5-atom silver cluster supported on the bare (10-10) surface of wurtzite ZnO, lowest form found, unreacted with the surface by rev-vdW-DF2 (remark: the same calculation in r2SCAN+rVV10 missed its lab check) → cluster binding energy per atom vs. separated adatoms on the surface (positive = bound) 0.83 eV, binding energy of one atom to the rest of the adsorbed cluster, relative to an isolated adatom (positive if bound) 0.99 eV, energy per metal atom referenced to the bulk phase of the metal 0.79 eV, average binding energy per atom of the supported cluster, free-atom reference (positive = bound) 1.98 eV, E_frag (3 + 2 atoms, fragments adsorbed) 0.71 eV
Ru_3 cluster supported on a WS2 monolayer, lowest form found, unreacted with the surface by PBEsol (remark: the same calculation in r2SCAN+rVV10 missed its lab check) → cluster binding energy per atom vs. separated adatoms on the surface (positive = bound) 1.12 eV, energy per metal atom referenced to the bulk phase of the metal 3.19 eV, average binding energy per atom of the supported cluster, free-atom reference (positive = bound) 4.58 eV
2-atom Fe nucleus on a Ru(0001) substrate, lowest form found, unreacted with the surface by r2SCAN+rVV10 (remark: this method missed its lab check; its magnetic state differs between methods) → cluster binding energy per atom vs. separated adatoms on the surface (positive = bound) 0.03 eV, binding energy of one atom to the rest of the adsorbed cluster, relative to an isolated adatom (positive if bound) 0.06 eV, energy per metal atom referenced to the bulk phase of the metal 0.49 eV, average binding energy per atom of the supported cluster, free-atom reference (positive = bound) 4.40 eV
3-atom manganese nucleus on the graphene surface, lowest form found, unreacted with the surface by rev-vdW-DF2 (remark: the same calculation in r2SCAN+rVV10 missed its lab check; a cluster changed between flat and heaped in this method; its magnetic state differs between methods; the flat form isn't level) → cluster binding energy per atom vs. separated adatoms on the surface (positive = bound) 1.05 eV, binding energy of one atom to the rest of the adsorbed cluster, relative to an isolated adatom (positive if bound) 1.86 eV, average binding energy per atom of the supported cluster, free-atom reference (positive = bound) 1.24 eV
3-atom Ta nucleus on a Cu(100) substrate, lowest form found, unreacted with the surface by r2SCAN+rVV10 (remark: this method missed its lab check) → cluster binding energy per atom vs. separated adatoms on the surface (positive = bound) 1.53 eV, binding energy of one atom to the rest of the adsorbed cluster, relative to an isolated adatom (positive if bound) 2.44 eV, energy per metal atom referenced to the bulk phase of the metal 2.17 eV, average binding energy per atom of the supported cluster, free-atom reference (positive = bound) 6.13 eV
2 Sb atoms clustered on an α-cristobalite SiO2(101) surface having 4.9 single surface hydroxyls (one OH per Si) per nm², lowest form found, unreacted with the surface by rev-vdW-DF2 (remark: the same calculation in r2SCAN+rVV10 missed its lab check) → cluster binding energy per atom vs. separated adatoms on the surface (positive = bound) 1.65 eV, binding energy of one atom to the rest of the adsorbed cluster, relative to an isolated adatom (positive if bound) 3.30 eV, average binding energy per atom of the supported cluster, free-atom reference (positive = bound) 1.84 eV
Al_6/GaAs(110) (clean surface), lowest form found, unreacted with the surface by PBEsol (remark: the same calculation in r2SCAN+rVV10 missed its lab check; the flat form isn't level) → cluster binding energy per atom vs. separated adatoms on the surface (positive = bound) 0.62 eV, binding energy of one atom to the rest of the adsorbed cluster, relative to an isolated adatom (positive if bound) 0.95 eV, energy per metal atom referenced to the bulk phase of the metal 0.67 eV, average binding energy per atom of the supported cluster, free-atom reference (positive = bound) 3.14 eV, E_frag (4 + 2 atoms, fragments adsorbed) 1.11 eV, E_frag (3 + 3 atoms, fragments adsorbed) 1.50 eV
Cu_3/AlN(10-10) (clean surface), lowest form found, unreacted with the surface by PBEsol (remark: the same calculation in r2SCAN+rVV10 missed its lab check) → cluster binding energy per atom vs. separated adatoms on the surface (positive = bound) 0.68 eV, binding energy of one atom to the rest of the adsorbed cluster, relative to an isolated adatom (positive if bound) 1.04 eV, energy per metal atom referenced to the bulk phase of the metal 1.01 eV, average binding energy per atom of the supported cluster, free-atom reference (positive = bound) 3.07 eV
a 2-atom Cu cluster on bare RuAl(110), lowest form found, unreacted with the surface by RPBE (remark: the same calculation in r2SCAN+rVV10 missed its lab check) → cluster binding energy per atom vs. separated adatoms on the surface (positive = bound) 0.12 eV, binding energy of one atom to the rest of the adsorbed cluster, relative to an isolated adatom (positive if bound) 0.24 eV, energy per metal atom referenced to the bulk phase of the metal 0.24 eV, average binding energy per atom of the supported cluster, free-atom reference (positive = bound) 2.80 eV
Ir4 cluster adsorbed on clean alpha-MoO3(010), lowest form found, unreacted with the surface by rev-vdW-DF2 (remark: the same calculation in r2SCAN+rVV10 missed its lab check; rests on an intact structure that is metastable against reacting with the surface) → cluster binding energy per atom vs. separated adatoms on the surface (positive = bound) 0.58 eV, binding energy of one atom to the rest of the adsorbed cluster, relative to an isolated adatom (positive if bound) 0.88 eV, energy per metal atom referenced to the bulk phase of the metal 2.59 eV, average binding energy per atom of the supported cluster, free-atom reference (positive = bound) 5.12 eV, E_frag (2 + 2 atoms, fragments adsorbed) 0.86 eV
4-atom Pd nucleus on a W(110) substrate, lowest form found, unreacted with the surface by RPBE (remark: the same calculation in r2SCAN+rVV10 missed its lab check) → cluster binding energy per atom vs. separated adatoms on the surface (positive = bound) 0.03 eV, binding energy of one atom to the rest of the adsorbed cluster, relative to an isolated adatom (positive if bound) 0.06 eV, average binding energy per atom of the supported cluster, free-atom reference (positive = bound) 4.01 eV, E_frag (2 + 2 atoms, fragments adsorbed) 0.11 eV
a 3-atom Pt cluster on bare θ-TaN(0001), ending in Ta, lowest form found, unreacted with the surface by PBEsol (remark: the same calculation in r2SCAN+rVV10 missed its lab check) → cluster binding energy per atom vs. separated adatoms on the surface (positive = bound) -0.02 eV, binding energy of one atom to the rest of the adsorbed cluster, relative to an isolated adatom (positive if bound) 0.06 eV, energy per metal atom referenced to the bulk phase of the metal -1.30 eV
a 3-atom Mo cluster on bare TiN(100), lowest form found, unreacted with the surface by RPBE (remark: the same calculation in r2SCAN+rVV10 missed its lab check) → cluster binding energy per atom vs. separated adatoms on the surface (positive = bound) 1.54 eV, binding energy of one atom to the rest of the adsorbed cluster, relative to an isolated adatom (positive if bound) 2.05 eV, energy per metal atom referenced to the bulk phase of the metal 2.42 eV, average binding energy per atom of the supported cluster, free-atom reference (positive = bound) 3.23 eV
Ir_2/InP(110) (clean surface), lowest form found, including any reaction with the surface by PBEsol (remark: the same calculation in r2SCAN+rVV10 missed its lab check; an atom lies within the surface; it reacts with the surface, and a lower structure may well be missing) → cluster binding energy per atom vs. separated adatoms on the surface (positive = bound) 1.46 eV, energy per metal atom referenced to the bulk phase of the metal 0.66 eV, average binding energy per atom of the supported cluster, free-atom reference (positive = bound) 7.72 eV
a 3-atom Ti cluster on hydroxylated α-Al2O3(0001), with 15.3 bridging OH per nm², lowest form found, including any reaction with the surface by PBEsol (remark: the same calculation in r2SCAN+rVV10 missed its lab check; it reacts with the surface, and a lower structure may well be missing) → cluster binding energy per atom vs. separated adatoms on the surface (positive = bound) 3.94 eV, energy per metal atom referenced to the bulk phase of the metal 0.38 eV, average binding energy per atom of the supported cluster, free-atom reference (positive = bound) 5.45 eV
Ir_2/IrO2(110) (clean surface), lowest form found, unreacted with the surface by r2SCAN+rVV10 (remark: this method missed its lab check; may include a change of the surface itself; the thin slab distorts) → cluster binding energy per atom vs. separated adatoms on the surface (positive = bound) 0.99 eV, binding energy of one atom to the rest of the adsorbed cluster, relative to an isolated adatom (positive if bound) 1.98 eV
Ir_4/NiAl(110) (clean surface), lowest form found, unreacted with the surface by RPBE (remark: the same calculation in r2SCAN+rVV10 missed its lab check; a larger cell may hold a lower, longer shape; rests on an intact structure that is metastable against reacting with the surface) → cluster binding energy per atom vs. separated adatoms on the surface (positive = bound) 0.47 eV, binding energy of one atom to the rest of the adsorbed cluster, relative to an isolated adatom (positive if bound) 0.57 eV, energy per metal atom referenced to the bulk phase of the metal 1.11 eV, average binding energy per atom of the supported cluster, free-atom reference (positive = bound) 5.42 eV, E_frag (2 + 2 atoms, fragments adsorbed) 1.06 eV
Ag_5 cluster supported on a WSe2 monolayer, lowest form found, unreacted with the surface by PBEsol (remark: the same calculation in r2SCAN+rVV10 missed its lab check; the flat form isn't level) → cluster binding energy per atom vs. separated adatoms on the surface (positive = bound) 1.03 eV, binding energy of one atom to the rest of the adsorbed cluster, relative to an isolated adatom (positive if bound) 1.36 eV, energy per metal atom referenced to the bulk phase of the metal 1.37 eV, average binding energy per atom of the supported cluster, free-atom reference (positive = bound) 1.72 eV, E_frag (3 + 2 atoms, fragments adsorbed) 1.61 eV
2-atom Cu cluster on chlorinated monoclinic HfO2(-111), with 2.3 terminal Cl and 6.9 bridging Cl per nm², lowest form found, including any reaction with the surface by HSE06+D3(BJ)//r2SCAN+rVV10 (remark: the same calculation in r2SCAN+rVV10 missed its lab check; it reacts with the surface, and a lower structure may well be missing) → cluster binding energy per atom vs. separated adatoms on the surface (positive = bound) 0.01 eV, average binding energy per atom of the supported cluster, free-atom reference (positive = bound) 1.78 eV
a 2-atom Ag cluster on Si(100)-(2×1), with one H on each dimer atom, lowest form found, unreacted with the surface by rev-vdW-DF2 (remark: the same calculation in r2SCAN+rVV10 missed its lab check) → cluster binding energy per atom vs. separated adatoms on the surface (positive = bound) 0.40 eV, binding energy of one atom to the rest of the adsorbed cluster, relative to an isolated adatom (positive if bound) 0.80 eV, energy per metal atom referenced to the bulk phase of the metal 1.37 eV, average binding energy per atom of the supported cluster, free-atom reference (positive = bound) 1.40 eV
4-atom Ta nucleus on a Mo(110) substrate, lowest form found, unreacted with the surface by RPBE (remark: the same calculation in r2SCAN+rVV10 missed its lab check) → cluster binding energy per atom vs. separated adatoms on the surface (positive = bound) 0.58 eV, binding energy of one atom to the rest of the adsorbed cluster, relative to an isolated adatom (positive if bound) 1.01 eV, energy per metal atom referenced to the bulk phase of the metal 0.48 eV, average binding energy per atom of the supported cluster, free-atom reference (positive = bound) 7.00 eV, E_frag (2 + 2 atoms, fragments adsorbed) 1.27 eV
5-atom Au cluster on the unpassivated (001) surface of β-Mo2N-type tetragonal W2N, lowest form found, unreacted with the surface by r2SCAN+rVV10 (remark: this method missed its lab check; the slab's magnetism may be an artefact; the surface is metastable, as it has a lower form) → cluster binding energy per atom vs. separated adatoms on the surface (positive = bound) 0.03 eV, binding energy of one atom to the rest of the adsorbed cluster, relative to an isolated adatom (positive if bound) 0.31 eV, energy per metal atom referenced to the bulk phase of the metal -0.43 eV, average binding energy per atom of the supported cluster, free-atom reference (positive = bound) 4.25 eV, E_frag (3 + 2 atoms, fragments adsorbed) 1.67 eV
Ir_4 cluster supported on a MoTe2 monolayer, lowest form found, unreacted with the surface by r2SCAN+rVV10 (remark: this method missed its lab check; rests on an intact structure that is metastable against reacting with the surface) → cluster binding energy per atom vs. separated adatoms on the surface (positive = bound) 1.17 eV, binding energy of one atom to the rest of the adsorbed cluster, relative to an isolated adatom (positive if bound) 2.14 eV, energy per metal atom referenced to the bulk phase of the metal 2.97 eV, average binding energy per atom of the supported cluster, free-atom reference (positive = bound) 4.61 eV, E_frag (2 + 2 atoms, fragments adsorbed) 3.91 eV
4-atom Cu cluster on bare CoSi2(111), ending in a Si-Co-Si trilayer, lowest form found, unreacted with the surface by RPBE (remark: the same calculation in r2SCAN+rVV10 missed its lab check; the flat form isn't level) → cluster binding energy per atom vs. separated adatoms on the surface (positive = bound) -0.47 eV, binding energy of one atom to the rest of the adsorbed cluster, relative to an isolated adatom (positive if bound) -0.55 eV, energy per metal atom referenced to the bulk phase of the metal -0.14 eV, average binding energy per atom of the supported cluster, free-atom reference (positive = bound) 3.17 eV
Ru_4/TiC(100) (clean surface), lowest form found, unreacted with the surface by r2SCAN+rVV10 (remark: this method missed its lab check; a much lower form may have been missed) → cluster binding energy per atom vs. separated adatoms on the surface (positive = bound) 0.96 eV, energy per metal atom referenced to the bulk phase of the metal 1.42 eV, average binding energy per atom of the supported cluster, free-atom reference (positive = bound) 5.26 eV, E_frag (2 + 2 atoms, fragments adsorbed) 2.28 eV
3-atom Sb nucleus on a Ti(0001) substrate, lowest form found, unreacted with the surface by RPBE (remark: the same calculation in r2SCAN+rVV10 missed its lab check; the slab's magnetism may be an artefact) → cluster binding energy per atom vs. separated adatoms on the surface (positive = bound) -0.06 eV, binding energy of one atom to the rest of the adsorbed cluster, relative to an isolated adatom (positive if bound) -0.11 eV, average binding energy per atom of the supported cluster, free-atom reference (positive = bound) 3.89 eV
Ni2 cluster on freestanding monolayer MoS2 with one in 16 top S atoms missing, lowest form found, unreacted with the surface by r2SCAN+rVV10 (remark: this method missed its lab check; each separated part has a vacancy of its own) → cluster binding energy per atom vs. separated adatoms on the surface (positive = bound) -0.53 eV, binding energy of one atom to the rest of the adsorbed cluster, relative to an isolated adatom (positive if bound) -1.06 eV
4-atom Rh nucleus on an Ag(111) substrate, lowest form found, unreacted with the surface by r2SCAN+rVV10 (remark: this method missed its lab check) → cluster binding energy per atom vs. separated adatoms on the surface (positive = bound) 1.18 eV, binding energy of one atom to the rest of the adsorbed cluster, relative to an isolated adatom (positive if bound) 1.77 eV, energy per metal atom referenced to the bulk phase of the metal 1.83 eV, average binding energy per atom of the supported cluster, free-atom reference (positive = bound) 3.96 eV, E_frag (2 + 2 atoms, fragments adsorbed) 2.02 eV
2-atom Al cluster on bare β-Si3N4(0001), lowest form found, unreacted with the surface by r2SCAN+rVV10 (remark: this method missed its lab check; the program warned about an electronic state; the surface is metastable, as it has a lower form) → cluster binding energy per atom vs. separated adatoms on the surface (positive = bound) -0.79 eV, binding energy of one atom to the rest of the adsorbed cluster, relative to an isolated adatom (positive if bound) -1.58 eV
Ta_3/1T-HfS2 (monolayer), lowest form found, unreacted with the surface by rev-vdW-DF2 (remark: the same calculation in r2SCAN+rVV10 missed its lab check; a much lower form may have been missed; rests on an intact structure that is metastable against reacting with the surface) → cluster binding energy per atom vs. separated adatoms on the surface (positive = bound) 0.01 eV, binding energy of one atom to the rest of the adsorbed cluster, relative to an isolated adatom (positive if bound) 0.88 eV, energy per metal atom referenced to the bulk phase of the metal 2.77 eV, average binding energy per atom of the supported cluster, free-atom reference (positive = bound) 5.48 eV
Au_4/MgO(100) (clean surface), lowest form found, unreacted with the surface by rev-vdW-DF2 (remark: the same calculation in r2SCAN+rVV10 missed its lab check) → cluster binding energy per atom vs. separated adatoms on the surface (positive = bound) 1.11 eV, binding energy of one atom to the rest of the adsorbed cluster, relative to an isolated adatom (positive if bound) 1.94 eV, energy per metal atom referenced to the bulk phase of the metal 1.18 eV, average binding energy per atom of the supported cluster, free-atom reference (positive = bound) 2.19 eV, E_frag (2 + 2 atoms, fragments adsorbed) 0.67 eV
4-atom Mo nucleus on a Pt(111) substrate, lowest form found, unreacted with the surface by PBEsol (remark: the same calculation in r2SCAN+rVV10 missed its lab check) → cluster binding energy per atom vs. separated adatoms on the surface (positive = bound) 0.63 eV, binding energy of one atom to the rest of the adsorbed cluster, relative to an isolated adatom (positive if bound) 0.82 eV, energy per metal atom referenced to the bulk phase of the metal 1.05 eV, average binding energy per atom of the supported cluster, free-atom reference (positive = bound) 6.07 eV, E_frag (2 + 2 atoms, fragments adsorbed) 1.59 eV